Relaxed structures from a DFT study of an extra Cl atom in amorphous Ta4N5

They can include metastable forms, forms that only their symmetry keeps from distorting, and reference structures, such as a clean host or a free molecule. Many lattices were held, and may come from another functional. Learned potentials proposed many of the starting structures, and made any amorphous part.

A cell of the glass with one added Cl atom (1 Cl, 65 N and 52 Ta atoms), relaxed in r2SCAN:
118
Lattice="10.8983 -0.045 0.0814 -0.0471 11.2938 0.0448 0.0775 0.0437 11.3738" pbc="T T T"
N 7.638 1.29 0.183
N 4.393 7.376 0.231
N 10.513 9.903 0.167
N 7.726 9.632 0.281
Ta 6.007 2.825 0.37
Ta 1.019 8.23 0.426
N 10.233 6.821 0.563
Ta 6.121 11.156 0.569
Ta 8.493 5.704 0.711
Ta 3.014 2.976 0.847
N 4.6 4.355 0.828
Ta 9.116 0.029 0.936
N 4.575 1.409 0.868
Ta 6.493 8.072 0.939
N 2.373 9.702 0.965
N 4.929 9.59 1.142
N 9.687 3.887 1.324
Ta 9.245 8.47 1.437
N 1.36 4.135 1.57
N 1.966 1.313 1.823
Ta 0.063 2.325 1.813
N 1.774 7.203 2.023
Ta 3.628 11.108 1.954
Ta 3.765 8.149 2.138
N 7.181 5.22 2.178
N 9.046 1.525 2.482
N 6.371 2.766 2.462
N 8.74 10.167 2.614
Ta 5.314 4.581 2.803
N 5.873 11.271 2.787
Ta 8.317 3.51 2.854
N 4.105 6.223 2.865
Ta 2.237 5.418 2.955
N 6.079 7.916 3.026
N 9.403 7.641 3.278
N 3.314 3.596 3.413
Ta 0.407 8.058 3.506
Ta 6.902 9.844 3.55
Ta 7.752 6.576 3.626
N 3.212 0.085 3.817
Ta 9.706 0.144 3.864
Ta 2.353 1.837 3.899
N 0.312 1.96 3.914
Ta 6.498 1.501 3.998
N 9.11 4.98 3.972
N 0.202 9.96 3.962
N 2.96 8.239 4.11
N 0.987 5.992 4.335
N 5.998 5.388 4.643
N 7.997 2.712 4.748
Ta 4.794 7.137 4.708
N 7.711 11.196 4.847
N 4.882 1.904 5.036
Ta 3.608 9.921 5.026
N 5.474 9.153 5.213
Ta 4.568 3.962 5.318
Ta 10.091 5.702 5.47
N 8.154 6.783 5.677
Ta 2.109 7.18 5.668
N 10.753 7.711 5.715
N 10.145 0.192 5.845
N 2.078 1.479 5.913
Ta 0.161 2.08 6.018
Ta 0.144 9.759 6.048
N 10.724 3.984 6.212
N 2.087 9.24 6.19
Cl 2.579 4.551 6.544
Ta 6.748 5.532 6.587
Ta 7.774 2.795 6.653
N 5.85 3.512 6.929
Ta 5.031 1.41 6.985
Ta 8.46 11.036 7.003
Ta 9.039 7.97 7.113
N 4.036 10.796 7.053
N 6.919 0.978 7.347
Ta 5.424 9.17 7.286
N 7.395 9.363 7.326
N 9.411 1.934 7.478
N 8.292 4.505 7.589
Ta 4.127 6.499 7.689
N 2.118 7.076 7.723
Ta 2.234 0.793 7.833
N 10.058 6.198 7.811
N 0.663 10.734 7.881
N 0.842 2.362 8.165
Ta 10.192 3.989 8.195
Ta 2.388 9.305 8.233
N 3.757 2.235 8.333
N 6.134 5.748 8.514
N 4.152 8.357 8.789
Ta 5.338 3.686 8.911
Ta 0.713 6.831 8.909
N 3.682 4.893 9.132
Ta 8.214 6.109 9.089
N 8.947 8.096 9.249
N 8.714 11.069 9.169
Ta 10.318 1.212 9.294
Ta 2.317 3.38 9.279
N 0.819 4.774 9.3
Ta 10.397 9.655 9.276
Ta 7.067 1.18 9.46
Ta 7.353 9.465 9.598
N 2.788 10.854 9.643
N 1.166 8.67 9.742
N 5.69 10.812 9.73
N 7.079 3.248 9.905
Ta 5.637 7.23 9.856
Ta 4.241 1.088 10.209
N 9.357 4.855 10.284
Ta 4.248 9.539 10.616
N 2.302 1.96 10.687
N 1.81 6.527 10.818
Ta 8.917 2.964 10.939
Ta 3.609 5.651 10.951
N 7.189 6.553 10.969
Ta 1.463 0.188 11.37
N 10.574 1.481 11.351
Ta 0.362 5.148 11.39

A cell of the glass after its guest was taken out (65 N and 52 Ta atoms), relaxed in r2SCAN:
117
Lattice="10.8983 -0.045 0.0814 -0.0471 11.2938 0.0448 0.0775 0.0437 11.3738" pbc="T T T"
Ta 1.365 0.143 0.015
Ta 0.286 5.101 0.025
N 7.63 1.304 0.185
N 4.401 7.363 0.224
N 10.512 9.911 0.159
Ta 5.996 2.858 0.336
N 7.727 9.632 0.28
Ta 1.024 8.22 0.424
N 10.237 6.825 0.545
Ta 6.124 11.158 0.58
Ta 8.495 5.71 0.71
Ta 3.021 2.978 0.847
Ta 9.117 0.045 0.941
N 4.583 1.415 0.852
N 4.596 4.376 0.857
Ta 6.494 8.074 0.945
N 2.366 9.706 0.972
N 4.927 9.588 1.149
N 9.697 3.89 1.325
Ta 9.258 8.48 1.429
N 1.378 4.143 1.573
N 1.993 1.332 1.829
Ta 0.096 2.325 1.837
N 1.764 7.191 2.023
Ta 3.624 11.117 1.951
Ta 3.743 8.146 2.123
N 7.203 5.23 2.2
N 9.081 1.53 2.488
N 6.373 2.778 2.463
N 8.734 10.177 2.618
N 5.888 -0.004 2.759
Ta 5.336 4.575 2.824
Ta 8.331 3.517 2.865
N 4.114 6.237 2.861
Ta 2.255 5.413 2.977
N 6.12 7.927 3.045
N 9.425 7.63 3.261
N 3.341 3.626 3.44
Ta 0.429 8.061 3.512
Ta 7.782 6.593 3.634
Ta 6.894 9.865 3.557
N 3.155 0.042 3.813
Ta 9.695 0.147 3.884
Ta 2.414 1.84 3.948
N 0.351 1.974 3.93
Ta 6.434 1.527 4.007
N 9.123 4.967 4.012
N 0.178 9.953 3.967
N 2.929 8.247 4.09
N 1.016 5.967 4.372
N 7.991 2.703 4.74
N 5.955 5.426 4.655
Ta 4.779 7.149 4.695
N 7.699 11.213 4.856
N 4.769 1.907 5.005
Ta 3.587 9.909 5.036
N 5.465 9.163 5.215
Ta 4.479 4.02 5.332
Ta 10.114 5.693 5.51
N 8.149 6.792 5.676
Ta 2.126 7.156 5.673
N 10.755 7.699 5.705
N 10.158 0.197 5.854
N 2.118 1.53 5.95
Ta 0.205 2.098 6.018
Ta 0.135 9.751 6.06
N 2.082 9.213 6.21
N 10.892 4.024 6.259
Ta 7.757 2.776 6.636
Ta 6.739 5.53 6.571
N 5.835 3.525 6.857
Ta 5 1.417 6.95
Ta 8.451 11.039 6.989
Ta 9.032 7.98 7.109
N 4.037 10.791 7.054
N 6.903 0.979 7.338
Ta 5.419 9.164 7.28
N 7.387 9.368 7.327
N 9.423 1.958 7.457
N 8.31 4.507 7.529
Ta 4.141 6.479 7.698
N 2.113 6.906 7.693
N 10.047 6.2 7.82
Ta 2.239 0.766 7.879
N 0.649 10.721 7.887
N 0.849 2.348 8.181
Ta 10.204 3.983 8.184
Ta 2.378 9.287 8.239
N 3.743 2.248 8.306
N 6.134 5.745 8.507
N 4.127 8.342 8.779
Ta 5.317 3.69 8.863
Ta 0.715 6.797 8.912
N 3.629 4.869 9.049
Ta 8.215 6.105 9.082
N 8.936 8.098 9.241
N 8.708 11.073 9.152
Ta 10.308 1.214 9.296
Ta 2.305 3.356 9.294
N 0.812 4.745 9.313
Ta 10.389 9.654 9.28
Ta 7.06 1.185 9.452
Ta 7.345 9.47 9.601
N 2.798 10.839 9.648
N 1.149 8.639 9.731
N 5.694 10.821 9.745
N 7.072 3.25 9.875
Ta 5.641 7.233 9.851
Ta 4.249 1.097 10.192
N 9.347 4.859 10.28
Ta 4.265 9.538 10.613
N 2.321 1.945 10.701
N 1.831 6.509 10.822
Ta 8.912 2.971 10.936
Ta 3.62 5.629 10.902
N 7.192 6.559 10.967
N 10.576 1.499 11.347

A cell of the glass after its guest was taken out (65 N and 52 Ta atoms), relaxed in r2SCAN:
117
Lattice="10.8983 -0.045 0.0814 -0.0471 11.2938 0.0448 0.0775 0.0437 11.3738" pbc="T T T"
Ta 1.418 0.069 0.114
N 7.622 1.234 0.191
N 10.513 9.823 0.184
N 4.372 7.309 0.261
N 7.714 9.575 0.301
Ta 6.022 2.748 0.379
Ta 1.003 8.145 0.433
N 10.217 6.784 0.554
Ta 6.111 11.084 0.647
Ta 8.494 5.643 0.676
Ta 3.103 2.921 0.85
N 4.698 4.357 0.755
Ta 9.078 -0.026 0.938
N 4.582 1.315 0.893
Ta 6.467 8.032 0.997
N 2.303 9.624 1.093
N 4.876 9.519 1.184
N 9.702 3.864 1.304
N 1.376 4.097 1.509
Ta 9.216 8.417 1.468
N 1.952 1.226 1.806
Ta 0.101 2.311 1.804
Ta 3.586 11.041 2.045
N 1.713 7.172 2.09
N 7.243 5.173 2.195
Ta 3.671 8.106 2.167
N 9.104 1.463 2.47
N 6.44 2.731 2.491
N 8.807 10.155 2.632
Ta 5.331 4.543 2.762
N 5.89 11.129 2.848
Ta 8.379 3.509 2.887
N 4.036 6.157 2.903
Ta 2.262 5.285 3.016
N 3.523 3.44 3.102
N 6.052 7.808 3.079
N 9.416 7.608 3.317
Ta 7.78 6.551 3.628
Ta 0.416 8.089 3.577
Ta 6.978 9.716 3.567
Ta 2.352 1.911 3.794
N 3.135 0.139 3.924
Ta 9.77 0.154 3.942
N 0.311 1.902 3.904
Ta 6.599 1.387 3.982
N 0.195 9.98 4.018
N 9.137 4.95 4.068
N 2.99 8.255 4.172
N 1.046 6.073 4.477
N 5.908 5.266 4.641
N 8.057 2.643 4.759
Ta 4.734 7.04 4.766
N 7.806 11.112 4.877
N 5.05 1.685 5.032
Ta 3.704 9.95 5.048
Ta 4.356 3.707 5.238
N 5.525 9.006 5.203
Ta 10.04 5.805 5.575
N 2.376 2.657 5.713
N 8.101 6.818 5.688
Ta 1.934 4.718 5.845
N 10.695 7.815 5.784
N 10.246 0.291 5.928
Ta 2.004 7.547 5.86
Ta 0.349 2.193 6.129
Ta 0.137 9.85 6.195
N 10.856 4.068 6.293
N 2.161 9.558 6.307
Ta 6.68 5.505 6.541
Ta 7.758 2.773 6.633
N 5.796 3.474 6.879
Ta 4.98 1.31 7.011
N 4.329 10.673 7.043
Ta 8.958 8.041 7.133
Ta 8.483 11.113 7.058
N 2.133 6.081 7.35
Ta 5.417 8.989 7.264
N 6.91 0.992 7.353
N 8.313 4.548 7.449
N 7.345 9.443 7.388
N 9.392 1.988 7.519
Ta 4.122 6.367 7.716
N 10.044 6.269 7.877
N 0.837 2.318 8.13
N 0.555 10.713 8.13
N 3.79 2.117 8.389
Ta 10.111 3.94 8.388
Ta 2.303 9.592 8.362
N 6.093 5.705 8.509
Ta 0.866 6.723 8.722
N 3.95 8.243 8.745
Ta 5.359 3.602 8.884
N 3.67 4.725 9.105
Ta 8.164 6.142 9.075
Ta 2.326 3.175 9.246
N 8.719 11.041 9.207
Ta 10.379 1.187 9.272
N 0.874 4.691 9.273
N 8.827 8.092 9.263
Ta 10.293 9.571 9.417
Ta 7.065 1.118 9.472
Ta 7.223 9.438 9.621
N 1.099 8.536 9.658
N 5.648 10.825 9.832
N 7.085 3.2 9.896
Ta 5.607 7.181 9.881
N 2.768 10.78 9.885
Ta 4.195 1.019 10.223
N 9.324 4.821 10.22
Ta 4.272 9.417 10.621
N 2.264 1.88 10.72
N 1.829 6.483 10.794
Ta 8.911 2.901 10.939
Ta 3.584 5.559 10.904
N 7.143 6.492 10.992
Ta 0.366 5.113 11.309
N 10.568 1.39 11.36

A cell of the glass with one added Cl atom (1 Cl, 65 N and 52 Ta atoms), relaxed in r2SCAN:
118
Lattice="11.1636 0.2478 0.2012 0.2435 11.2191 0.0495 0.196 0.0477 11.1104" pbc="T T T"
N 1.59 8.739 0.149
Ta 7.838 0.651 0.173
Ta 1.372 3.335 0.237
N 5.826 4.229 0.259
Ta 11.346 10.568 0.287
N 0.385 1.292 0.396
N 7.905 9.685 0.6
N 3.061 4.578 0.665
N 5.295 6.821 0.655
Ta 3.624 8.371 0.793
N 5.819 1.356 0.851
Ta 4.414 2.853 0.959
N 0.356 5.139 1.054
Ta 7.098 5.627 1.112
N 10.336 8.858 1.164
N 3.745 10.635 1.514
Ta 6.469 8.281 1.601
Ta 2.041 0.902 1.729
N 8.953 4.803 1.674
N 2.385 6.977 1.751
N 0.895 10.557 2.063
N 8.074 0.772 2.152
N 1.48 2.949 2.202
Ta 0.939 8.388 2.182
Ta 10.241 1.041 2.348
Ta 9.005 9.858 2.335
Ta 10.073 6.663 2.361
Ta 1.878 5.157 2.547
N 4.587 8.313 2.67
N 4.083 2.334 2.75
Ta 6.305 1.533 2.874
N 6.727 6.471 2.901
N 6.664 3.532 3.32
N 7.207 9.309 3.293
Ta 3.899 10.047 3.448
Ta 8.598 4.085 3.516
N 3.701 5.167 3.539
N 9.89 2.623 3.643
N 9.933 8.308 3.568
N 5.118 0.181 3.705
Ta 3.248 7.215 3.914
Ta 0.757 2.523 3.972
N 2.115 8.9 4.029
N 10.104 10.988 3.995
Ta 1.23 10.828 4.139
N 0.828 4.568 4.207
Ta 7.928 7.532 4.168
Ta 5.655 5.293 4.28
N 9.312 5.838 4.299
N 7.327 1.028 4.737
Ta 3.958 1.655 4.692
Ta 6.769 10.327 4.966
N 5.052 9.367 5.26
Ta 10.197 9.405 5.251
Ta 9.189 1.365 5.363
N 2.272 2.647 5.361
Ta 2.751 4.672 5.412
N 3.068 11.122 5.393
Ta 6.473 2.832 5.515
N 11.26 1.252 5.644
N 4.671 3.89 5.646
Ta 10.957 6.037 5.647
N 6.573 6.569 5.674
N 0.287 7.609 5.707
N 8.259 8.926 5.723
N 8.631 3.3 5.805
N 3.019 6.776 6.008
Ta 8.106 5.287 6.101
Ta 4.901 7.667 6.141
Ta 1.929 8.688 6.337
N 5.067 1.488 6.501
Ta 1.666 1.128 6.68
N 1.084 4.99 6.804
Ta 4.381 10.619 7.061
N 9.572 6.33 7.19
N 10.546 9.71 7.32
N 6.409 10.389 7.253
Ta 8.428 9.994 7.402
N 8.645 0.808 7.518
N 3.713 8.789 7.481
Ta 4.235 3.319 7.624
N 1.785 10.608 7.81
Ta 8.742 2.893 7.872
N 7.344 4.621 7.929
Ta 6.463 1.131 7.982
N 2.578 2.35 8.095
Ta 2.651 5.896 8.054
N 1.468 7.735 8.138
Ta 10.631 7.835 8.146
N 0.226 1.627 8.305
Ta 0.924 3.661 8.315
Ta 8.19 6.419 8.644
Cl 5.998 7.465 8.618
Ta 10.897 11.207 8.551
N 4.379 4.979 8.716
N 8.71 8.504 8.926
N 5.355 2.403 9.11
N 10.068 4.068 9.062
N 3.933 10.964 9.207
Ta 2.428 9.226 9.283
Ta 1.972 0.938 9.584
Ta 6.747 3.651 9.566
N 1.479 4.934 9.693
N 6.883 11.326 9.854
N 3.35 7.248 10.026
Ta 7.068 9.376 9.965
N 8.262 2.514 10.189
N 10.908 7.142 10.155
Ta 10.304 2.297 10.316
N 9.931 11.327 10.255
N 8.365 5.92 10.507
Ta 4.492 5.675 10.663
Ta 10.328 5.219 10.847
Ta 4.927 11.28 10.926
Ta 1.563 6.645 10.984
N 3.21 1.835 11.069
Ta 9.199 7.946 11.06
N 5.487 9.331 11.127

A cell of the glass after its guest was taken out (65 N and 52 Ta atoms), relaxed in r2SCAN:
117
Lattice="11.1636 0.2478 0.2012 0.2435 11.2191 0.0495 0.196 0.0477 11.1104" pbc="T T T"
N 1.607 8.746 0.124
Ta 1.427 3.39 0.236
N 5.875 4.297 0.281
N 5.531 7.074 0.313
N 5.35 9.554 0.347
Ta 11.332 10.544 0.29
N 0.325 1.292 0.436
N 3.121 4.679 0.564
N 7.929 9.574 0.582
N 5.861 1.346 0.732
Ta 3.646 8.455 0.765
Ta 4.434 2.906 0.947
N 0.385 5.183 1.046
Ta 7.207 5.645 1.104
N 10.375 8.788 1.214
N 3.637 10.7 1.52
N 8.986 4.8 1.665
N 2.458 7.001 1.713
Ta 6.498 8.286 1.692
Ta 1.972 0.933 1.751
N 8.027 0.653 2.091
N 0.858 10.548 2.081
N 1.531 3.004 2.207
Ta 1.006 8.381 2.179
Ta 10.186 0.99 2.349
Ta 10.112 6.667 2.389
Ta 9.011 9.791 2.358
Ta 1.906 5.213 2.559
N 4.155 2.366 2.73
N 4.586 8.326 2.665
Ta 6.32 1.536 2.812
N 6.711 6.453 2.882
N 6.698 3.521 3.33
N 7.256 9.282 3.381
Ta 3.86 10.065 3.434
Ta 8.614 4.087 3.52
N 3.74 5.174 3.533
N 9.894 2.618 3.599
N 9.925 8.296 3.639
N 5.124 0.197 3.66
Ta 3.314 7.217 3.95
Ta 0.759 2.577 3.963
N 2.112 8.882 4.034
N 10.065 10.95 4.042
N 0.794 4.624 4.198
Ta 7.895 7.517 4.244
Ta 1.198 10.824 4.158
Ta 5.674 5.291 4.297
N 9.29 5.861 4.299
N 7.333 1.06 4.712
Ta 3.98 1.68 4.693
Ta 6.714 10.411 4.978
N 5.01 9.35 5.211
Ta 9.202 1.419 5.349
Ta 10.115 9.384 5.324
N 3.069 11.16 5.317
N 0.118 1.049 5.393
N 2.27 2.646 5.351
Ta 2.736 4.671 5.402
Ta 6.489 2.858 5.513
N 4.681 3.933 5.669
Ta 10.91 6.025 5.717
N 6.613 6.574 5.727
N 8.655 3.316 5.782
N 8.182 9.041 5.839
N 3.096 6.729 6.031
N 11.381 7.867 5.997
Ta 8.177 5.269 6.16
Ta 4.966 7.684 6.189
Ta 1.946 8.623 6.316
N 5.039 1.554 6.518
Ta 1.683 1.118 6.704
N 1.087 5.009 6.817
N 6.357 10.536 7.038
Ta 4.288 10.626 7.026
N 9.442 6.436 7.325
N 8.662 0.752 7.437
N 10.253 9.675 7.395
N 3.787 8.756 7.528
N 1.701 10.384 7.529
Ta 4.256 3.329 7.634
Ta 8.175 9.904 7.759
Ta 8.76 2.844 7.856
Ta 6.469 1.114 7.983
N 7.396 4.588 7.961
Ta 2.666 5.936 7.997
N 2.597 2.353 8.117
N 1.447 7.72 8.127
Ta 10.583 7.841 8.22
N 0.287 1.565 8.298
Ta 0.931 3.645 8.309
Ta 10.915 11.153 8.493
N 4.421 5.07 8.649
Ta 7.843 6.553 8.691
N 5.364 2.403 9.149
N 10.102 3.97 9.095
N 8.729 8.457 9.126
Ta 2.416 9.255 9.23
N 3.837 10.962 9.171
N 7.033 10.947 9.537
Ta 6.786 3.635 9.603
Ta 1.951 1.07 9.695
N 1.493 4.924 9.672
N 3.428 7.356 9.978
N 8.249 2.383 10.105
Ta 6.807 8.933 10.072
N 10.936 7.101 10.177
N 9.95 11.252 10.213
Ta 10.306 2.225 10.297
N 8.423 5.913 10.422
Ta 4.616 5.777 10.546
Ta 10.374 5.204 10.825
Ta 4.584 0.148 10.894
Ta 1.665 6.637 10.952
N 3.211 1.888 11.113
Ta 9.232 7.895 11.088
Ta 7.975 0.52 11.206

A cell of the glass after its guest was taken out (65 N and 52 Ta atoms), relaxed in r2SCAN:
117
Lattice="11.1636 0.2478 0.2012 0.2435 11.2191 0.0495 0.196 0.0477 11.1104" pbc="T T T"
N 1.583 8.787 0.115
Ta 1.397 3.415 0.219
N 5.836 4.213 0.244
Ta 11.318 10.585 0.274
N 0.343 1.321 0.418
N 7.849 9.653 0.533
N 5.277 6.833 0.622
N 3.134 4.559 0.777
Ta 3.595 8.382 0.77
N 5.866 1.328 0.855
Ta 4.458 2.845 0.978
N 0.324 5.168 0.969
Ta 7.077 5.651 1.059
N 10.315 8.818 1.082
N 3.694 10.706 1.444
Ta 6.429 8.334 1.538
N 2.281 6.955 1.594
Ta 1.975 0.934 1.745
N 8.911 4.763 1.675
N 8.074 0.719 2.13
Ta 0.91 8.384 2.139
N 0.859 10.553 2.068
N 1.514 3.017 2.213
Ta 10.046 6.668 2.339
Ta 8.993 9.801 2.301
Ta 10.195 1.018 2.358
Ta 1.946 5.206 2.492
N 4.557 8.393 2.608
N 4.177 2.441 2.799
N 6.696 6.48 2.816
Ta 6.349 1.504 2.882
N 6.716 3.505 3.346
N 7.162 9.298 3.266
Ta 3.874 10.15 3.359
N 9.954 8.309 3.507
Ta 8.604 4.12 3.587
N 5.108 0.194 3.698
N 9.887 2.625 3.658
N 3.618 5.62 3.692
Ta 0.742 2.603 3.964
N 10.071 10.956 3.992
Ta 7.852 7.498 4.119
N 2.215 8.85 4.123
Ta 1.227 10.781 4.14
N 0.895 4.729 4.207
Ta 5.678 5.112 4.205
N 9.275 5.886 4.361
Ta 3.744 7.596 4.434
Ta 3.958 1.733 4.69
N 7.329 0.961 4.765
Ta 6.651 10.262 4.996
Ta 10.205 9.362 5.218
Ta 9.19 1.363 5.327
N 4.922 9.155 5.255
N 3.069 11.238 5.262
N 0.135 0.996 5.391
N 2.22 2.709 5.363
Ta 2.753 4.731 5.446
N 6.272 6.651 5.43
Ta 6.475 2.791 5.559
N 4.622 3.829 5.582
N 0.286 7.509 5.684
N 8.243 8.946 5.678
N 8.599 3.388 5.808
Ta 10.895 5.978 5.802
Ta 7.863 5.387 6.111
N 3.327 6.756 6.237
N 5.015 1.373 6.472
Ta 1.963 8.524 6.472
Ta 1.693 1.154 6.66
N 1.167 5.054 6.881
Ta 5.633 8.053 6.98
Ta 4.192 10.539 6.996
N 9.393 6.406 7.239
N 6.282 10.141 7.231
N 10.573 9.648 7.278
Ta 8.463 9.955 7.399
N 8.644 0.8 7.463
N 1.886 10.379 7.494
Ta 4.305 3.292 7.62
N 3.857 8.69 7.729
Ta 8.724 2.88 7.828
Ta 6.435 1.054 7.925
N 7.399 4.633 7.99
N 2.633 2.332 8.117
Ta 2.819 5.92 8.062
Ta 10.568 7.777 8.188
N 0.334 1.548 8.315
N 1.444 7.607 8.257
Ta 0.978 3.642 8.351
Ta 10.993 11.127 8.502
Ta 7.866 6.665 8.578
N 4.555 4.945 8.736
N 10.128 4.007 9.025
N 8.805 8.605 8.993
N 5.361 2.3 9.126
N 3.836 10.985 9.198
Ta 2.434 9.28 9.266
Ta 6.718 3.618 9.545
Ta 1.978 1.085 9.693
N 1.75 4.884 9.69
Ta 6.947 9.293 9.795
N 6.882 11.276 9.772
N 3.358 7.243 10.034
N 8.265 2.5 10.147
N 10.778 6.956 10.117
N 9.959 11.31 10.182
Ta 10.312 2.256 10.279
N 8.262 5.924 10.41
Ta 4.486 5.662 10.669
Ta 1.489 6.683 10.831
Ta 10.116 5.101 10.922
Ta 4.902 11.341 10.862
Ta 9.097 7.885 11.032
N 3.239 1.877 11.116
N 5.445 9.349 11.072
Ta 8.034 0.616 11.246

A cell of the glass with one added Cl atom (1 Cl, 65 N and 52 Ta atoms), relaxed in r2SCAN:
118
Lattice="11.4578 0.0755 -0.0784 0.0746 11.0263 -0.0759 -0.0789 -0.076 11.0974" pbc="T T T"
Ta 6.391 7.693 0.114
Ta 10.615 4.736 0.245
Ta 4.355 5.29 0.23
N 0.284 6.595 0.281
Ta 9.861 10.111 0.324
Ta 0.894 8.601 0.451
N 8.117 8.749 0.512
Ta 3.826 8.678 0.645
Ta 5.474 2.632 0.743
N 3.781 10.62 0.773
N 6.796 0.89 0.94
N 1.559 1.619 1.046
Ta 9.964 7.476 1.114
N 10.427 0.971 1.198
N 1.066 4.163 1.183
N 6.201 6.006 1.24
Ta 8.541 2.019 1.297
Ta 8.162 5.054 1.578
N 2.469 7.814 1.794
N 9.816 3.766 1.944
N 5.606 8.749 1.929
N 1.043 10.006 1.889
N 4.103 1.661 2.019
N 6.833 3.397 1.984
Ta 1.404 6.073 1.959
Ta 2.802 3.32 2.085
N 3.426 5.295 2.05
Ta 5.468 10.951 2.106
Ta 0.034 2.495 2.187
N 9.763 9.407 2.336
Ta 2.443 0.297 2.506
Ta 7.737 8.825 2.571
N 8.641 6.931 2.701
Ta 5.511 4.884 2.854
Ta 11.058 10.886 2.996
N 8.826 1.634 3.303
Ta 10.207 5.19 3.452
Ta 1.594 8.773 3.471
N 6.781 10.252 3.64
N 7.778 4.892 3.684
N 0.692 6.171 3.768
N 4.296 10.821 3.76
Ta 10.479 7.957 3.883
Ta 7.318 2.939 4.014
Ta 5.204 8.679 4.038
Ta 4.37 1.973 4.105
N 2.75 3.512 4.137
N 5.469 6.56 4.142
N 11.304 3.562 4.16
N 1.41 10.809 4.264
Ta 1.362 2.023 4.617
Ta 7.633 6.775 4.645
N 8.739 8.603 4.74
N 5.394 3.712 4.83
N 3.29 8.584 4.792
Ta 9.84 1.891 5.03
N 9.847 6.31 5.26
Ta 1.151 4.927 5.357
N 0.6 8.381 5.368
Ta 3.176 10.585 5.414
Ta 7.519 9.849 5.455
Cl 6.331 1.247 5.629
N 8.519 3.296 5.725
Ta 11.418 10.458 5.79
N 3.116 1.621 5.866
N 3.05 5.701 5.889
N 6.237 8.272 5.875
N 9.232 0.148 5.974
Ta 3.536 3.655 6.138
N 0.15 1.478 6.23
Ta 5.255 6.369 6.205
Ta 2.371 7.474 6.221
N 7.172 5.688 6.331
Ta 6.59 3.644 6.694
Ta 9.33 4.929 6.84
Ta 11.055 7.359 6.818
N 11.413 4.821 6.854
N 1.886 10.267 6.987
N 4.581 10.68 7.244
N 4.899 4.71 7.482
N 4.174 7.661 7.535
N 10.738 9.407 7.516
N 7.289 10.225 7.461
Ta 0.248 2.864 7.726
Ta 3.055 0.995 7.944
Ta 9.26 10.853 7.938
N 9.58 6.663 8.022
N 1.283 7.481 8.017
Ta 5.603 9.214 8.009
Ta 6.073 1.076 8.089
N 2.326 3.021 8.129
N 8.055 4.21 8.277
N 10.501 1.28 8.516
Ta 1.091 9.559 8.708
Ta 4.253 3.485 8.93
Ta 3.035 7.118 9.076
Ta 9.11 2.692 9.188
N 7.779 1.135 9.269
N 1.851 0.367 9.427
N 7.007 6.966 9.374
N 4.631 1.412 9.476
Ta 8.865 7.613 9.522
N 8.857 9.641 9.525
N 11.077 3.552 9.639
N 2.839 5.231 9.648
Ta 7.358 5.004 9.892
N 5.676 9.338 10.014
N 2.331 8.654 10.145
Ta 1.575 3.795 10.239
N 11.443 10.17 10.268
Ta 7.224 10.635 10.329
N 5.713 4.022 10.38
Ta 0.008 1.165 10.486
N 4.433 7.053 10.576
Ta 2.984 1.113 10.88
N 8.934 6.02 10.898
N 3.437 3.172 11.049
N 8.44 3.51 10.963

A cell of the glass after its guest was taken out (65 N and 52 Ta atoms), relaxed in r2SCAN:
117
Lattice="11.4578 0.0755 -0.0784 0.0746 11.0263 -0.0759 -0.0789 -0.076 11.0974" pbc="T T T"
N 3.55 3.228 -0.014
Ta 6.397 7.719 0.127
Ta 10.649 4.739 0.262
Ta 4.38 5.291 0.263
N 0.283 6.595 0.306
Ta 9.828 10.119 0.308
Ta 0.879 8.614 0.471
N 8.13 8.724 0.518
Ta 3.798 8.702 0.672
Ta 5.489 2.636 0.826
N 3.814 10.66 0.774
N 6.813 0.893 0.885
N 1.593 1.594 1.049
N 6.274 5.968 1.143
Ta 9.955 7.479 1.13
N 10.456 0.972 1.197
N 1.105 4.153 1.203
Ta 8.567 2.002 1.284
Ta 8.188 5.048 1.605
N 2.468 7.823 1.824
N 5.626 8.774 1.92
N 1.04 10.016 1.903
N 6.908 3.366 2.002
N 9.836 3.757 1.96
Ta 1.417 6.077 1.968
N 4.136 1.689 2.131
Ta 2.834 3.322 2.134
N 3.445 5.294 2.054
Ta 5.486 10.994 2.123
Ta 0.062 2.501 2.184
N 9.758 9.426 2.333
Ta 2.453 0.308 2.522
Ta 7.744 8.857 2.583
N 8.604 6.938 2.696
Ta 5.595 4.842 2.926
Ta 11.042 10.905 2.997
N 8.859 1.58 3.309
Ta 10.224 5.182 3.48
Ta 1.59 8.784 3.488
N 7.752 4.869 3.702
N 6.766 10.29 3.667
N 0.696 6.139 3.771
N 4.304 10.8 3.755
Ta 10.462 7.975 3.899
Ta 7.305 2.818 4.032
Ta 5.2 8.685 4.029
N 5.477 6.581 4.12
Ta 4.454 1.955 4.219
N 2.775 3.5 4.171
N 11.303 3.548 4.18
N 1.418 10.806 4.271
Ta 1.363 2.007 4.626
Ta 7.626 6.787 4.639
N 8.715 8.635 4.726
N 5.416 3.792 4.82
N 3.29 8.564 4.797
Ta 9.852 1.893 5.039
N 9.833 6.321 5.258
Ta 1.154 4.92 5.374
N 0.597 8.359 5.378
Ta 7.518 9.912 5.443
Ta 3.228 10.575 5.409
N 8.463 3.267 5.722
Ta 11.429 10.438 5.783
N 3.083 1.602 5.867
N 3.049 5.695 5.898
N 6.22 8.308 5.87
N 9.223 0.145 5.979
Ta 3.504 3.633 6.178
Ta 5.263 6.36 6.194
Ta 2.369 7.463 6.232
N 0.154 1.462 6.257
N 7.179 5.716 6.327
Ta 6.484 3.604 6.648
Ta 9.258 4.901 6.844
Ta 11.048 7.307 6.812
N 11.376 4.831 6.852
N 1.886 10.242 6.991
N 4.561 10.698 7.144
N 7.239 10.299 7.436
N 4.893 4.725 7.498
N 10.744 9.408 7.51
N 4.176 7.64 7.553
Ta 0.218 2.885 7.734
Ta 2.984 0.978 7.907
Ta 6.004 1.118 7.877
Ta 5.566 9.218 7.922
Ta 9.264 10.862 7.911
N 9.557 6.662 8.021
N 1.284 7.46 8.034
N 2.334 3.012 8.121
N 7.996 4.209 8.298
N 10.491 1.28 8.534
Ta 1.085 9.537 8.703
Ta 4.27 3.484 8.938
N 7.718 1.219 9.067
Ta 3.027 7.109 9.099
Ta 9.113 2.714 9.196
N 4.564 1.399 9.322
N 1.808 0.38 9.423
N 7.008 6.954 9.397
Ta 8.849 7.607 9.524
N 8.822 9.654 9.495
N 11.1 3.546 9.657
N 2.867 5.219 9.683
Ta 7.341 4.992 9.945
N 5.731 9.386 9.908
N 2.33 8.657 10.162
Ta 7.218 10.727 10.204
Ta 1.605 3.764 10.267
N 11.422 10.157 10.261
N 5.718 3.953 10.397
Ta 0.001 1.156 10.494
N 4.426 7.084 10.624
Ta 2.995 1.106 10.834
N 8.967 6.006 10.895
N 8.46 3.502 10.979
